Compound	Symmetry	Case	Method	Remark	Result
gas-phase reaction [In(OH)3]2 → 2 In(OH)3	-	-	ωB97M-V//PBE0-D3(BJ)	not checked against measurements	ΔH_diss at 298 K 206.1 kJ mol⁻¹; Gibbs free energy of reaction at 298 K and 1 bar 159 kJ mol⁻¹; Gibbs free energy of reaction at 500 K and 1 bar 124 kJ mol⁻¹; Gibbs free energy of reaction at 700 K and 1 bar 90 kJ mol⁻¹
the aqueous equilibrium [Al(H2O)6]³⁺ + H2P2O7²⁻ ⇌ [Al(H2P2O7)(H2O)5]⁺ + H2O	-	ligand, in any protonation state: pyrophosphate	r2SCAN-D4/SMD//B3LYP-D4 with 12 explicit outer waters	the same calculation in ωB97M-V/SMD missed its lab check; the method's mean absolute error on like measurements is 1.9 log units	log stability constant (log₁₀ K) at 25 °C 3.0
clean (0001) surface of ruthenium	-	surface Ru atom (bonded to H and 9 Ru; level with the adsorbate-free surface's top heavy atom) beside intact adsorbed Hf(NEtMe)4, at a coverage of 0.63/nm²	r2SCAN on r2SCAN+rVV10 geometries	-	Ru Bader charge (ground state) -0.01 e; q_Bader(Ru) with the core hole (hole charge included) -0.28 e
polar orthorhombic (Pca21) Hf0.5Zr0.5O2 with Sr on 3.12% of the cation sites and compensating vacancies on 1.56% of the O sites	-	film orientation (001), biaxial strain -2%, alloy model: one Zr16Hf15SrO63 SQS, domain state: single, tensor axes: 1 = long axis, 3 = P direction from the fluorite reference	r2SCAN+rVV10	not checked against measurements	second-order elastic constant C11 437 GPa; second-order elastic constant C22 378 GPa; second-order elastic constant C33 400 GPa; second-order elastic constant C23 140 GPa; second-order elastic constant C13 139 GPa; second-order elastic constant C12 191 GPa
solid Al(C7H11N2)(Me)2 (C7H11N2 has SMILES CN(C)Cc1ccc[n-]1)	-	P21/c phase, molecular solid, 4 formula units in each primitive cell	rev-vdW-DF2	-	average Al-N bond distance 1.973 Å; average Al-C bond distance 1.976 Å; smallest intermolecular C–H separation 2.66 Å; shortest intermolecular carbon–carbon contact distance 3.34 Å; shortest intermolecular hydrogen–hydrogen contact distance 2.20 Å; smallest intermolecular Al–C separation 3.95 Å
a-SiO2 (1.4 free OH nm⁻²)	-	etch step (*O)3SiF + HCl(g) → (*O)2SiClF + *OH (HCl breaking the Si-O back bond), cleavage of the 1.66 Å bond of the Si initially coordinated by F at 1.58 Å and O at 1.62, 1.64 and 1.66 Å, cell area 1.45 nm²	transition-state theory on HSE06-D3(BJ)//r2SCAN+rVV10	r2SCAN+rVV10 missed its lab check on barriers; one patch of a glass that a learned potential made; one site of one small amorphous model; the surface is metastable, as it has a lower form	log₁₀ of the barrier-crossing rate (s⁻¹ per free site) from the gas phase at 25 °C and 1 Torr -8.2; log₁₀ of the barrier-crossing rate (s⁻¹ per free site) from the gas phase at 250 °C and 1 Torr -3.7; log₁₀ of the barrier-crossing rate (s⁻¹ per free site) from the gas phase at 600 °C and 1 Torr -1.3; log10 of the rate constant in s⁻¹ for passage from the adsorbed state through the TS at 25 °C -3.9; log10 of the rate constant in s⁻¹ for passage from the adsorbed state through the TS at 250 °C 2.7; log10 of the rate constant in s⁻¹ for passage from the adsorbed state through the TS at 600 °C 6.1
reaction 1/5 Mo3Si(s) + MoCl4(g) → 8/5 MoCl2(s) + 1/5 SiCl4(g)	-	-	optB88-vdW//rev-vdW-DF2	this method missed its lab check, putting depositions too far uphill	ZPE-uncorrected reaction energy (electronic energies only) -2.41 eV; Gibbs free energy of reaction at 200 °C and 1 bar partial pressure of each gas -1.40 eV; Gibbs free energy of reaction at 300 °C and 1 bar partial pressure of each gas -1.20 eV; Gibbs free energy of reaction at 400 °C and 1 bar partial pressure of each gas -1.01 eV
4H-carborundum	P6_3mc	Al interstitial defect, most stable configuration on the diffusion path	HSE06 hybrid DFT	not checked against measurements	lowest eigenvalue of the elastic dipole tensor in charge state +3, with the Fermi level at the VBM (positive for lattice expansion) 7.1 eV; intermediate principal component of the defect elastic dipole in charge state +3, Fermi energy at the valence-band maximum, positive for a defect that expands the host 20.4 eV; largest elastic dipole eigenvalue at charge +3, Fermi energy at the valence-band maximum (positive if the lattice expands) 20.4 eV